Computed values

DFT (r2SCAN) gives B4N3P (Cm) a CBM effective mass of 0.36 m₀.
SevenNet-l3i5 (machine-learned potential) gives TiAg3 (P63/mmc) a bulk modulus B of 104 GPa.
hybrid DFT (HSE06) gives Ti3Mn (Immm) (under 1.5 GPa) (remark: without LO-TO splitting) a highest phonon wavenumber at q = 0 (without LO–TO splitting) of 304 cm^-1.
HSE03 predicts that SrFe2S4 (I4/m) has an atomic volume of 24 A^3/atom.